low-density non-crystalline InGaZnO$_{4}$ (mass density 5.24 g/cm³), O atom (bonded to 1 In and 3 Zn at 1.93 to 2.31 Å), defect-free, quenched sample 8 by DFT (r2SCAN) (remark: such values missed their lab check; a learned potential made the glass) => C_Q(¹⁷O) 1.69 MHz, asymmetry parameter η of the electric field gradient tensor 0.62